We ran r²SCAN on Ag2ZrTeO6 (R-3) and found that its volumetric mass density is 7.16 g/cm^3, its E_hull (compound itself excluded from the hull) is 2 meV/atom and its crystal binding energy relative to isolated atoms is 4.67 eV/atom.

We ran r2SCAN+rVV10 on CdTe (P6_222) and found that its volumetric mass density is 6.47 g/cm^3, its E_hull (compound itself excluded from the hull) is 72 meV/atom and its crystal binding energy relative to isolated atoms is 2.36 eV/atom. Experimentally, CdTe (F-43m) has a cohesive energy of 96 kcal/mol (four-coordinate structure). Experimentally, CdTe (phase not stated) has a density of 5.87 g/cm³ (4 K).

We ran r2SCAN+U on Cr3Mg2O8 (P6_3mc) and found that its volumetric mass density is 4.09 g/cm^3 and its E_hull (compound itself excluded from the hull) is 72 meV/atom.

When MnSb2Se4 (C2/m) is calculated with r2SCAN+rVV10, the volumetric mass density is 5.58 g/cm^3, the E_hull (compound itself excluded from the hull) is -2 meV/atom and the crystal binding energy relative to isolated atoms is 3.31 eV/atom.

When Ta24TiW7 (Fmmm) is calculated with r²SCAN (remark: the magnetic order is undecided), the net magnetization is 0.00 Bohr magnetons per atom.

When HeTi36 (P-6m2) (spin polarization neglected) is calculated with r²SCAN, the formation energy per atom is 0.09 eV/atom.

We ran r²SCAN on Ag2BaPd3 (Cmmm) and found that its G-modulus is 36 GPa and its E is 96 GPa.

When IrO4Sr2 (I4_1/acd) (share: 10) is calculated with HSE06 with 10% exact exchange, the HSE06 bandgap (10% HF exchange) is 0.00 eV. As measured, IrO4Sr2 (I41/acd) has a band gap of 0.62 eV (approximate value).

We ran r²SCAN on the (311) facet of HfO6Ti2 (Pbcn) and found that its E_surf is 1.20 J/m^2.

We ran HSE06 on ZnAlSbTe (R3m) and found that its calculated energy band gap is 2.01 eV.

We ran the study of doping limits (r2SCAN, against HSE06's band edges) on NaNdO2 (I4_1/amd) and found that its n-type Fermi-level pinning position below the conduction band edge is 0.53 eV and its p-type pinning energy relative to the VBM is 0.82 eV.

We ran r²SCAN on the (01-13) facet of Nb2Ta4W3 (P-3m1) and found that its work function Φ is 4.73 eV.

When Ga on Cd's site in Cd3BeS4 (I-42m) is calculated with the study of a defect (r2SCAN, against HSE06's band edges), the ΔE_f of the defect at midgap under optimal growth conditions for its formation is -0.39 eV and the ΔH_f of the defect at E_F = E_VBM + E_g/2 on its energetically preferred site, in its most favorable growth limit is -0.39 eV.

We ran r²SCAN on the (14-50) surface of Y3Pd4 (R-3) and found that its E_ads(O) from r2SCAN is -2.18 eV, its DFT-r2SCAN CO adsorption energy is -1.67 eV and its r²SCAN adsorption energy difference ΔE_O − ΔE_CO is -0.512 eV.

When the (11-21) surface of Gd3Mg3In2Pb (P-62m) is calculated with r²SCAN (remark: on the MgPb side of (11−21), with the saddle 0.58 eV below the gas), the activation barrier E_a for dissociative adsorption of H2O(g) calculated with the r2SCAN functional is 0.00 eV.

When FNZr (P2_1/c) is calculated with G0W0@r2SCAN, the calculated difference between the direct and fundamental G0W0 band gaps without excitonic effects is 0.47 eV.

When L12 Al3Gd is calculated with r²SCAN, the √⟨v_F²⟩ is 8.32 10⁵ m/s, the plasma energy along the a direction is 4.96 eV, the ω_p,b is 4.96 eV and the Drude plasma frequency for E ∥ c is 4.96 eV.

When UIrGa5 (P4/mmm) is calculated with PBEsol, the net magnetization is 0.00 Bohr magnetons per atom.

We ran r²SCAN on the neutral palladium vacancy (V_Pd) in LaPdTl (P-62m) (Pd-rich limit) and found that its E_f is 1.30 eV.

We ran r2SCAN+rVV10 on the (130) facet of Ag3RbTb2Te5 (Cmcm) and found that its E_surf is 0.42 J/m^2.

When O7V2Zr (Pa-3) is calculated with r2SCAN+U, the volumetric mass density is 2.86 g/cm^3 and the E_hull (compound itself excluded from the hull) is -33 meV/atom. As measured, it has a density of 3.0223 g/cm³ (cubic, ceramic, 300 K, XRD Rietveld refinement).

When Al8Mg7N8O8Sn (P1) is calculated with HSE06, the bandgap calculated with spin–orbit coupling (SOC) is 3.54 eV, the volumetric mass density is 3.40 g/cm^3 and the E_hull (compound itself excluded from the hull) is 148 meV/atom.

We ran HSE06 on HfO5Te (Cc) and found that its calculated direct gap E_g^dir is 3.10 eV and its bandgap calculated with spin–orbit coupling (SOC) is 3.07 eV.

When Cu2Nb3 (I4/mmm) is calculated with PBEsol, the volumetric mass density is 8.81 g/cm^3, the E_hull (compound itself excluded from the hull) is 58 meV/atom and the density of states at the Fermi level is 0.64 per eV per atom.